Simulation summary

When Mg5Pd4In4 (I4/m) is calculated with PBEsol, the D(E) averaged from about 0.4 eV below to about 0.4 eV above EF is 0.300 states/eV per atom.
We ran optB88-vdW on neutral Si on the C site (Si_C) in C1 Si5 Sn2 (Pm) (32-atom supercell) and found that its D(E) averaged from about 0.4 eV below to about 0.4 eV above EF is 0.188 states/eV per atom.
We ran WC on F6 W1 Zn1 (R-3) and found that its D(E) averaged from about 0.4 eV below to about 0.4 eV above EF is 0.991 states/eV per atom.
We ran PBEsol on a neutral missing Mn atom (v_Mn) in La1 Mn2 Rh3 (P6/mmm) (36-atom supercell) and found that its D(E) averaged from about 0.4 eV below to about 0.4 eV above EF is 0.803 states/eV per atom, its DOS spin polarization near EF is 11.62 %, its total spin moment per cell is 36.9 Bohr magnetons and its maximum site-projected spin moment is 3.204 Bohr magnetons.
When Au1 Ga2 Sc4 Zn1 (R-3m) is calculated with r2SCAN+SOC, the D(E) averaged from about 0.4 eV below to about 0.4 eV above EF is 0.612 states/eV per atom.
We ran LDA on Co2 Ge1 Sn1 (P21/c) and found that its D(E) averaged from about 0.4 eV below to about 0.4 eV above EF is 0.872 states/eV per atom.
We ran HSE06 on neutral Bi on the Ca site (Bi_Ca) in Bi1 Ca1 Pd3 (Imma) (30-atom supercell) and found that its D(E) averaged from about 0.4 eV below to about 0.4 eV above EF is 0.312 states/eV per atom.
When neutral In on the Ag site (In_Ag) in Ag1 In3 La2 (P3m1) (36-atom supercell) is calculated with rev-vdW-DF2, the D(E) averaged from about 0.4 eV below to about 0.4 eV above EF is 0.482 states/eV per atom.
We ran PBEsol on Ag4 Ba3 Mg4 Sr1 (Amm2) and found that its D(E) averaged from about 0.4 eV below to about 0.4 eV above EF is 0.719 states/eV per atom and its ΔH_mix relative to BaMgAg (I4/mmm) and SrMgAg (I4/mmm) is 0.253 meV atom⁻¹.
We ran LAK on Sc on the Hf site (Sc_Hf) in Fe1 Hf2 V3 (R-3m) (1 of 8 replaced) and found that its D(E) averaged from about 0.4 eV below to about 0.4 eV above EF is 1.076 states/eV per atom.
When Sc3Rh4Ga (R-3m) is calculated with r2SCAN+rVV10, the D(E) averaged from about 0.4 eV below to about 0.4 eV above EF is 0.299 states/eV per atom.
When the neutral O interstitial (O_i) in As2 In5 Sb3 (C2/m) (30-atom supercell) is calculated with PBEsol, the D(E) averaged from about 0.4 eV below to about 0.4 eV above EF is 0.448 states/eV per atom.
We ran r2SCAN+SOC on Ti on the Ta site (Ti_Ta) in Mo1 P3 Ta1 W1 (R3) (1 of 4 replaced) and found that its D(E) averaged from about 0.4 eV below to about 0.4 eV above EF is 0.442 states/eV per atom.
When CaIr2SiGe (I4mm) is calculated with MS1, the D(E) averaged from about 0.4 eV below to about 0.4 eV above EF is 0.288 states/eV per atom.
We ran PBEsol on Cu on the Au site (Cu_Au) (site 4 of 5) in Al1 Au14 Mg1 (P4/mmm) (1 of 28 replaced) and found that its D(E) averaged from about 0.4 eV below to about 0.4 eV above EF is 0.317 states/eV per atom.
We ran LDA on Se4 Ta1 W1 (P-6m2) and found that its D(E) averaged from about 0.4 eV below to about 0.4 eV above EF is 0.378 states/eV per atom.